compound & system & functional & remark & stable charge across the gap of 4H-SiC [e] \\
\hline
C on Si's site near the interface of SiO2 on the polar faces of 4H-SiC (model 3) & 4.7 Å into the amorphous SiO2 from interface 1, the Si face, (0001), of 4H-SiC against SiO2, at a site bonded to 4 O & r2SCAN & one site in one model; shallow levels aren't counted & 0.00 \\
a C dangling bond (backed by three Si) with added NH2 near the interface of Al2O3 on 4H-SiC(0001) & 1.1 Å into the 4H-SiC from interface 2, the C face, (000-1), of 4H-SiC against Al2O3 & HISS & one site in one model; shallow levels aren't counted; a lower structure may be missing; the passivant also bonds to other atoms; its depth differs with its charge & 0.00 \\